First-principles data

PBEsol predicts that Ag4ClI3 in Pm-3m (remark: doubtful: the cell and its end members may not have kept one structure) has an energy of mixing from AgCl and AgI in the Fm-3m structure of 16.49 meV/atom.

PBEsol gives Ag4ICl3 in Pm-3m (remark: doubtful: the cell and its end members may not have kept one structure) an energy of mixing from AgCl and AgI in the Fm-3m structure of 16.95 meV/atom.

HSEsol predicts that Ag2ClI in P4/mmm (remark: doubtful: it includes the strain energy of another functional's geometry) has an energy of mixing from AgCl and AgI in the Fm-3m structure of 23.87 meV/atom.